First-principles data

r²SCAN+rVV10 predicts that Pb(111)/Al-terminated Ti$_2$AlN(0001) has a W$_{sep}$ of 1.33 J m-2, an effective work of adhesion min(W$_{sep}$, 2γ_metal) of 0.93 J m-2, an equilibrium wetting angle θ$_{eq}$ of 0 deg and an interfacial distance of 2.56 Å.
r²SCAN+rVV10 predicts that P4/mbm Hf3Ge2(100) on Pnna GeAsSe(001) (remark: this method failed a lab check: work of separation) has a W$_{sep}$ of 2.14 J m-2.
r²SCAN+rVV10 predicts that ZrW$_2$(111) deposited on V$_3$S(101) has a W$_{sep}$ of 4.96 J m-2, a minimum interfacial distance of 2.35 Å and a work function of ZrW$_2$ minus that of V$_3$S of 0.96 eV.
r²SCAN+rVV10 gives cubic GeTe(110) deposited on ZnGeAs$_2$(101) a W$_{sep}$ of 0.50 J m-2 and a minimum interfacial distance of 2.58 Å.